compound; space group; observed; method; remark; ratio of bulk modulus to shear modulus; longitudinal elastic wave velocity (v_l) [km/s]; shear-wave speed c_s [km/s]; mean sound velocity v_m [km/s]; Θ_D [K]; minimum lattice contribution to the thermal conductivity [W/m-K]
TaRhP; Pnma; -; r²SCAN; metallic, and in good metals electrons carry most of the heat; 3.17; 5.45; 2.57; 2.89; 356; 1.0
GaMgSc3; Cmcm; -; r²SCAN; metallic, and in good metals electrons carry most of the heat; 1.71; 5.69; 3.26; 3.62; 389; 0.88
Au4Si; I-42m; -; r²SCAN; metallic, and in good metals electrons carry most of the heat; 4.55; 3.25; 1.34; 1.52; 172; 0.48
ScZn2AsO6; C2/c; -; r²SCAN; -; 2.77; 6.82; 3.37; 3.78; 505; 1.5
Ga4AuAg; P4/mmm; -; r²SCAN; metallic, and in good metals electrons carry most of the heat; 5.67; 3.34; 1.26; 1.43; 159; 0.46
SnZnAu2Ba; I-4m2; -; r²SCAN; metallic, and in good metals electrons carry most of the heat; 3.53; 3.06; 1.39; 1.56; 160; 0.38
La2Se2S; Cmc2_1; -; r2SCAN+rVV10; -; 2.35; 4.14; 2.16; 2.42; 237; 0.51
Au2PrSi2; I4/mmm; -; r²SCAN; metallic, and in good metals electrons carry most of the heat; 2.15; 4.38; 2.35; 2.62; 291; 0.70
Pd2LaSrP2; P6_3/mmc; -; r²SCAN; metallic, and in good metals electrons carry most of the heat; 2.17; 4.79; 2.56; 2.86; 306; 0.71
AlV4SiC2; P-6m2; -; r²SCAN; metallic, and in good metals electrons carry most of the heat; 1.48; 8.60; 5.12; 5.67; 748; 2.1
Zn3Rh4Ta; P4/mmm; -; r²SCAN; metallic, and in good metals electrons carry most of the heat; 2.37; 5.33; 2.77; 3.10; 384; 1.0
Sr6IrAu; C2/m; -; r2SCAN+rVV10; metallic, and in good metals electrons carry most of the heat; 1.75; 2.66; 1.52; 1.69; 143; 0.26
Ni3AuGa2; P4/mmm; -; r²SCAN; metallic, and in good metals electrons carry most of the heat; 3.85; 4.62; 2.03; 2.29; 293; 0.89
K2H2P2O6·2H2O; P21/c; -; r²SCAN; -; 2.07; 4.73; 2.56; 2.86; 375; 1.1
ZnMg2As2; Ibam; -; r²SCAN; -; 1.98; 4.93; 2.71; 3.02; 333; 0.79
AgLaAsF; P4/nmm; -; r²SCAN; -; 2.00; 4.56; 2.50; 2.79; 310; 0.74
V7Ge; I4/mmm; -; r²SCAN; metallic, and in good metals electrons carry most of the heat; 2.49; 6.11; 3.13; 3.50; 438; 1.2
Fe3PdP8; P2/m; -; r²SCAN; metallic, and in good metals electrons carry most of the heat; 1.29; 7.99; 4.94; 5.45; 682; 1.8
Sr2Ni(SeO3)3; P-1; -; r2SCAN+U; -; 1.96; 4.25; 2.34; 2.61; 315; 0.82
GaZnBaGe2; I-4m2; -; r²SCAN; metallic, and in good metals electrons carry most of the heat; 1.76; 3.96; 2.25; 2.50; 264; 0.59
Ag2YCa2; P4/mbm; -; r²SCAN; metallic, and in good metals electrons carry most of the heat; 2.27; 3.84; 2.02; 2.26; 222; 0.48
Sc4ZrAl5; P4/mmm; -; r²SCAN; metallic, and in good metals electrons carry most of the heat; 2.49; 6.14; 3.14; 3.52; 391; 0.97
ZnSe; P42/mnm; ZnSe (F-43m): longitudinal speed of sound = 4.27 km/s (298 K), transverse speed of sound = 2.46 km/s, Debye temperature = 275 K (low-temperature limit); r²SCAN; -; 5.34; 3.79; 1.47; 1.66; 172; 0.45
ordered Sr0.5Ca0.5; Pmmn; -; r²SCAN; metallic, and in good metals electrons carry most of the heat; 2.00; 3.35; 1.83; 2.04; 166; 0.29